{"compound": "gas-phase ion-pair formation e⁻ + InF3(OMe2) → InF3⁻ + Me2O⁺ + e⁻", "method": "ωB97M-V//ωB97X-D3(BJ)", "remark": "not checked against measurements", "0 K thermochemical limit for the reaction [eV]": 8.45}
{"compound": "N dangling bond (backed by three Ga) with added H near the interface of SiO2 on GaN(1-100)", "system": "at a depth of 0.9 Å in the GaN from interface 2", "method": "DFT (r2SCAN)", "remark": "one site in one model; shallow levels aren't counted; a lower structure may be missing", "sole stable charge state within the GaN band gap [e]": 0.00}
{"compound": "gaseous IrOF", "system": "name: fluorooxoiridium", "method": "binary-encounter-Bethe (BEB) theory on Hartree-Fock orbitals with an ωB97M-V threshold", "remark": "not checked against measurements; Hartree-Fock's electronic state may differ from DFT's", "peak total electron-impact ionisation cross-section [Å²]": 6.72, "electron energy at the peak of the ionisation cross section [eV]": 96}
{"compound": "4H-SiC", "system": "hydrogen-carbon pair (Hᵢ–C_Si), at the k site of Si, total magnetic moment 1 μ_B for q = 0 and 0 μ_B for q = -1", "method": "HISS", "remark": "such barriers missed their lab check, and real ones can be far lower", "classical electron capture barrier at charge 0 from the configuration coordinate diagram [eV]": 0.04, "Marcus activation energy for electron capture by the defect in charge state 0 [eV]": 0.00, "hole capture barrier from Marcus theory (initial charge state -1) [eV]": 1.71}
{"compound": "the gas-phase reaction IrF5 → IrF4 + F", "method": "ωB97M-V//PBE0-D3(BJ)", "remark": "not checked against measurements", "ΔH_r(T = 298 K) [kJ mol⁻¹]": 170.6}
{"compound": "gaseous AsF", "system": "name: arsenic monofluoride", "method": "ωB97M-V without VV10//ωB97X-D3(BJ)", "remark": "not checked against measurements", "static isotropic electronic polarizability α_iso [Å^3]": 4.61}
{"compound": "clean Ir(111) surface", "system": "full inhibitor layer of aniline (bound by aniline → aniline*), inhibitor coverage 1.3 nm⁻² (molecules), 1.59 nm² cell", "method": "r2SCAN+rVV10", "remark": "one more molecule would fit", "average length of the N–Ir bonds anchoring the molecules to the surface [Å]": 2.21, "average length of the C–Ir bonds anchoring the molecules to the surface [Å]": 2.17, "mean charge of a molecule's largest adsorbed fragment from Bader analysis [e]": -0.17, "Δμ_z of the cell relative to the uninhibited surface, with z along the outward normal and positive meaning positive end outward [e Å]": 1.81}
{"compound": "clean Mo(110) surface", "system": "reaction [CH3O3S]* + MoCl5 → Cl* + [CH3O3S]MoCl4* at a full inhibitor layer of methanesulfonic acid (bound by MeSO3H → CH3SO3* + ½ H2; 5.9 per nm²), less one molecule per cell,, surface cell area 1.54 nm², p = 10 Pa", "method": "transition-state theory on rev-vdW-DF2//r2SCAN+rVV10", "remark": "not checked against measurements; each molecule is taken to wait as the bound ion; from a constrained structure, not a true saddle; the reference layer relaxed to a lower form; the top may be a constrained point on the way into the layer; with estimated vibrations", "log k_b (base 10, backward reaction, s⁻¹) at 400 °C": 6.9}
{"compound": "the reaction COOH* → CO2* + H* on Si-terminated NiSi2(111)", "method": "harmonic transition-state theory on optB88-vdW//rev-vdW-DF2", "remark": "the same calculation in rev-vdW-DF2 missed its lab check on barriers", "log10 of the forward rate constant in s⁻¹ at 200 °C": 3.8, "log10 of the forward rate constant in s⁻¹ at 300 °C": 5.2, "log10 of the forward rate constant in s⁻¹ at 400 °C": 6.1, "log10 of the site-normalized backward rate constant in s⁻¹ at unit coverages, 300 °C": 3.3}
{"compound": "amorphous 1:1:4 indium-gallium-zinc oxide", "system": "In atom (bonded to 6 O at 2.08 to 2.36 Å), defect-free, melt-quenched sample 4", "method": "LAK on r2SCAN geometries", "remark": "such values missed their lab check, which had only other elements; a learned potential made the glass; the sign means little, as η is near 1", "quadrupole coupling constant C_Q of ¹¹⁵In [MHz]": -240}
{"compound": "h-BN", "space_group": "P6₃/mmc", "system": "phosphorus substituting for nitrogen (P_N)", "method": "r2SCAN+rVV10 with HSE06 band edges", "most positive thermodynamically stable charge state [e]": 1}
{"compound": "reduced-density amorphous InGaZnO₄ (ρ = 5.53 g cm⁻³)", "system": "O atom (bonded to 3 In and 1 Zn; 3.05 Å from the defect) at an O vacancy holding one H (charge +1; as H on metal; the missing O was bonded to 3 In and 1 Ga; nearest metals Ga at 1.9 Å, In at 2.3 Å, In at 2.4 Å, In at 2.5 Å and In at 3.0 Å)", "method": "HSE06 on r2SCAN geometries", "remark": "such values missed their lab check; a learned potential made the glass", "NQCC C_Q for ¹⁷O [MHz]": -1.24}
{"compound": "aqueous half-reaction [TiCl(H2O)5]³⁺ + e⁻ ⇌ [TiCl(H2O)5]²⁺", "method": "LC-ωPBE-D3(BJ)/SMD//B3LYP-D4 with no outer waters and a literature proton hydration energy", "remark": "the same calculation in ωB97M-V/SMD missed its lab check; the method's mean absolute error on like measurements is 0.44 V", "standard half-cell reduction potential versus SHE [V]": 2.23}
{"compound": "F⁻ formation from gaseous IrF(NH₂) by electron-induced ion-pair dissociation, leaving Ir(NH₂)⁺", "method": "PBE0-D3(BJ)//ωB97X-D3(BJ)", "remark": "not checked against measurements; a ground state's spin is unsure", "0 K thermochemical limit for the reaction [eV]": 9.39}
{"compound": "hexagonal La₂O₃", "space_group": "P3̄m1", "system": "nitrogen substituting for oxygen (N_O), q = 0, S = 1/2, O site (6 × La, mean distance 2.73 Å), ~D_3d", "method": "DD-PBE0 on HSE06 geometries", "total lanthanum spin population [electrons]": 0.04, "total nitrogen spin population [electrons]": 0.90, "total oxygen spin population [electrons]": 0.07}
{"compound": "Si(100)-(2×1), with one OH and one H on each dimer, and every OH on the same side of the row", "system": "reaction Mo(CO)6 → Mo(CO)5* + CO, 1.18 nm² cell", "method": "r2SCAN+rVV10", "d_TS(Mo–O) of the bond formed in the reaction [Å]": 2.75, "d_TS(Mo–C) of the bond cleaved in the reaction [Å]": 2.75, "lower bound on ν_imag of the transition state [1/cm]": 129, "ΔZPE‡ relative to the separated reactants [eV]": -0.01}
{"compound": "the gas-phase reaction GaI2 → GaI + I", "method": "a collision-limit estimate on r2SCAN-D4//PBE0-D3(BJ)", "remark": "not checked against measurements", "log10 of an upper bound on the high-pressure rate constant in s⁻¹ at 200 °C": 1.8, "log10 of an upper bound on the high-pressure rate constant in s⁻¹ at 300 °C": 4.1, "log10 of an upper bound on the high-pressure rate constant in s⁻¹ at 400 °C": 5.7}
{"compound": "aqueous-phase reaction between CH₃C(O)OOH and Ge(OH)₃(SiH₃) forming CH₃COOH and Ge(OH)₃(OSiH₃)", "system": "in pure water, 1 M undissociated molecules, continuum solvation only", "method": "LC-ωPBE-D3(BJ)/SMD//B3LYP-D4", "remark": "checked against only a few measurements", "Gibbs free energy of reaction at 25 °C [kJ mol⁻¹]": -445.7}
{"compound": "CaCu₂Ge₂", "space_group": "I4/mmm", "system": "(110) surface orientation, in-plane transport direction orthogonal to [11̄0], no grain boundaries, purely diffuse surface scattering", "method": "r2SCAN + a Boltzmann size-effect model", "remark": "not checked against measurements; its bulk resistivity comes from a calculation that missed its lab check", "thin-film resistivity at 295 K and 5 nm thickness [μΩ cm]": 15.0, "thin-film resistivity at 295 K and 10 nm thickness [μΩ cm]": 11.3, "thin-film resistivity at 295 K and 20 nm thickness [μΩ cm]": 9.21}
{"compound": "gaseous SiH2F", "system": "name: fluorosilyl radical", "method": "binary-encounter-Bethe (BEB) theory on Hartree-Fock orbitals with an ωB97M-V threshold", "remark": "not checked against measurements", "total electron-impact ionization cross section at 10 eV [Å²]": 0.123, "total electron-impact ionization cross section at 12 eV [Å²]": 0.360, "total electron-impact ionization cross section at 15 eV [Å²]": 0.780, "total electron-impact ionization cross section at 20 eV [Å²]": 1.65, "total electron-impact ionization cross section at 30 eV [Å²]": 3.17, "total electron-impact ionization cross section at 50 eV [Å²]": 4.36}
{"compound": "gaseous Mo(NtBu)(OH)⁺", "system": "triplet, cation of: (tert-butylimido)(hydroxo)molybdenum", "method": "ωB97M-V//ωB97X-D3(BJ)", "remark": "the singlet is spin-contaminated, so the true gap is probably about twice this", "electronic energy of the singlet state with respect to the triplet state [eV]": 0.34}
{"compound": "BaRu₂P₂", "space_group": "I4/mmm", "system": "relaxed using the r2SCAN functional", "method": "r2SCAN + SOC", "mean Fermi velocity v_F [×10⁵ m/s]": 5.31}
{"compound": "WSi₂", "system": "[11̄0]-oriented step edge on the (110) face, C11b structure, unreconstructed, one layer high, from the vicinal (2 2 -1) surface with terraces 15.6 Å wide, lowest-energy edge termination in PBEsol at midway chemical potentials, whose least coordinated atom is Si with 5 neighbours, with 1 more Si atom per period than the crystal and its terraces would have", "method": "DFT (PBEsol)", "remark": "the same calculation in r2SCAN+rVV10 missed its lab check; not converged with the slab's thickness or the k-mesh; the unreconstructed terrace may be unstable against steps", "step energy per repeat unit at the midpoint of the pure-element chemical potential limits [meV]": -95, "step energy per unit length at chemical potentials midway between the pure-element limits [meV/Å]": -20.9, "tungsten-rich step-edge formation energy per repeat (μ_W at its pure-element value) [meV]": 241, "silicon-rich step-edge formation energy per repeat (μ_Si at its pure-element value) [meV]": -430}
{"compound": "Si₀.₅Ge₀.₅(100)-(2×1), one H on each dimer atom, with 6.5 H nm⁻² subsequently substituted by I", "system": "removal of one surface atom as SiI(g), surface unit cell of 1.23 nm²", "method": "HSE06//r2SCAN+rVV10", "remark": "not checked against measurements; an upper bound; one random arrangement of the alloy", "energy required for removal at the least strongly held site found, any ligands being taken from the surface [eV]": 4.85}
{"compound": "[Ru(NH₃)₅(OH)]²⁺(aq)", "system": "geometry: octahedral, multiplicity: 2", "method": "B3LYP-D4/C-PCM with 12 explicit outer waters", "mean ruthenium–ammonia bond length [Å]": 2.124, "mean Ru–O(hydroxo) distance [Å]": 2.013, "number of solute–outer water hydrogen bonds with the solute as donor": 10, "hydrogen-bond number N_HB (donor: outer waters, acceptor: solute)": 2}
{"compound": "isolated neutral Br–In atom pair", "system": "spin-polarized (unrestricted), lowest state found", "method": "scalar-relativistic r2SCAN", "S² expectation value at an internuclear distance of 0.3 Å": 2.00, "S² expectation value at an internuclear distance of 0.35 Å": 0.00, "S² expectation value at an internuclear distance of 0.4 Å": 2.00, "S² expectation value at an internuclear distance of 0.45 Å": 2.18, "S² expectation value at an internuclear distance of 0.5 Å": 2.33, "S² expectation value at an internuclear distance of 0.6 Å": 2.01}
{"compound": "orthorhombic Pca2_1 HfO₂ with Al and Ti on 12.5% and 6.25% of the cation sites and compensating V_O on 3.12% of the O sites", "system": "mechanically free, single Hf₂₆Al₄Ti₂O₆₂ SQS, monodomain, long axis as 1, polarization as 3, sign of P taken from the fluorite reference", "method": "DFT-LDA", "remark": "not checked against measurements", "C11 [GPa]": 300, "C22 [GPa]": 377, "C33 [GPa]": 357, "C23 [GPa]": 119, "C13 [GPa]": 76, "C12 [GPa]": 124}
{"compound": "AlCl3 adsorbed on fluorinated wurtzite ZnO(10-10), with 11.9 F per nm²", "system": "coverage 0.75 per nm², reacted: split into AlCl2 (on F and O) and Cl (on Zn), 1 Al-Cl bond opened", "method": "r2SCAN+rVV10", "remark": "not checked against measurements; counts from the monomer, though the vapour can be largely dimers; the surface is metastable, as it has a lower form; other products may be lower", "ΔE_ads, reactive, from the gas phase (exothermic < 0) [eV]": -3.04}
{"compound": "interstitial O at the Σ3 (112)[1-10] symmetric tilt grain boundary in L12 Al3Sc", "system": "lowest-energy site, one solute atom per 1.64 nm²", "method": "DFT (r2SCAN)", "solute-to-nearest-Al distance for the O solute [Å]": 1.82, "solute-to-nearest-Sc distance for the O solute [Å]": 2.08, "Bader charge of the oxygen solute [e]": -1.75, "Voronoi atomic volume of segregated O [Å^3]": 11.8}
{"compound": "HfSiO₄", "space_group": "I4₁/amd", "system": "hafnium vacancy defect (Vac_Hf), net magnetization 1 μB (q = -1), 0 μB (q = -2)", "method": "hybrid DFT (HSE06)", "remark": "one charge is never the lowest (negative U); the carrier changes its orbital on the way; such barriers missed their lab check, and real ones can be far lower", "hole capture barrier from Marcus theory (initial charge state -2) [eV]": 0.01}
{"compound": "OH-terminated a-WO₃ (4.1 OH/nm²) as a model for tungsten native oxide", "system": "reaction O-[C3H9Si]* + Hf(NMe2)4 → O-Hf(NMe2)3* + [C3H9Si]NMe2 (Hf(NMe2)4 = tetrakis(dimethylamido)hafnium) at a full inhibitor layer of (dimethylamino)trimethylsilane (bound by SiMe3(NMe2) + H* → SiC3H9* + C2H7N; 2.7 per nm²), 1.46 nm² surface unit cell", "method": "rev-vdW-DF2//r2SCAN+rVV10", "remark": "not checked against measurements; a surface atom is drawn up, over an unknown barrier; one patch of a glass that a learned potential made", "reaction energy from the separated reactants to the adsorbed products [eV]": 0.49, "energy of the separated products relative to the separated reactants [eV]": 0.50}
{"compound": "AuAl2", "space_group": "Fm-3m", "system": "C trapped at a vacancy of Al, C next to 4 Al and 1 Au, host Au displaced off the lattice sites, including the vacancy's formation, C taken from diamond, removed Al referred to the pure element", "method": "RPBE on rescaled r2SCAN geometries", "remark": "not checked against measurements", "solution energy without ZPE correction [eV]": 3.43}